First-principles data

compound & symmetry & theory & result \\
\hline
FeHfTaO6 & P42nm & hybrid DFT (HSE06) & largest sphere-integrated Fe moment magnitude 4.10 μB \\
tetragonal RbRaUO$_4$ & I4mm, tetragonal & hybrid DFT (HSE06) & largest sphere-integrated U moment magnitude 0.84 μB \\
orthorhombic Mn$_2$SiO$_5$ & Pnnm, orthorhombic & hybrid DFT (HSE06) & largest sphere-integrated Mn moment magnitude 3.31 μB \\
monoclinic CuHg(SeO$_3$)$_2$ & P2$_1$/c, monoclinic & hybrid DFT (HSE06) & largest sphere-integrated Cu moment magnitude 0.75 μB \\
monoclinic Na$_3$NiPd$_2$O$_6$ & C2/m, monoclinic & hybrid DFT (HSE06) & largest sphere-integrated Ni moment magnitude 1.71 μB; largest sphere-integrated Pd moment magnitude 0.31 μB \\
SrLaMn2O6 & I-42m & hybrid DFT (HSE06) & largest sphere-integrated Mn moment magnitude 3.12 μB \\
monoclinic Ba$_3$Hf$_2$VO$_9$ & C2/m, monoclinic & hybrid DFT (HSE06) & largest sphere-integrated V moment magnitude 0.79 μB \\
orthorhombic Ba$_2$InZrSe$_5$ & Cmc2$_1$, orthorhombic & hybrid DFT (HSE06) & largest sphere-integrated Zr moment magnitude 0.45 μB \\
hexagonal Ba$_5$Mn$_3$O$_{12}$F & P6$_3$/m, hexagonal & hybrid DFT (HSE06) & largest sphere-integrated Mn moment magnitude 1.56 μB \\
monoclinic CeAsOSe$_2$ & P2$_1$/m, monoclinic & hybrid DFT (HSE06) & largest sphere-integrated Ce moment magnitude 0.90 μB \\
monoclinic Na$_2$MnF$_5$ & P2$_1$/c, monoclinic & hybrid DFT (HSE06) & largest sphere-integrated Mn moment magnitude 3.29 μB \\
triclinic Rb$_4$(O$_2$)$_3$ & P1, triclinic & hybrid DFT (HSE06) & largest sphere-integrated O moment magnitude 0.29 μB \\
BaCoP2O7 & P-1 & hybrid DFT (HSE06) & largest sphere-integrated Co moment magnitude 2.60 μB \\
monoclinic FeSb$_3$(PO$_4$)$_4$ & Pm, monoclinic & hybrid DFT (HSE06) & largest sphere-integrated Fe moment magnitude 3.95 μB; largest sphere-integrated O moment magnitude 0.12 μB \\
monoclinic Ca$_3$MnBr$_2$Cl$_6$ & C2/m, monoclinic & hybrid DFT (HSE06) & largest sphere-integrated Mn moment magnitude 4.51 μB \\
Cs3K2OsO6 & C2/m & hybrid DFT (HSE06) & largest sphere-integrated Os moment magnitude 0.44 μB \\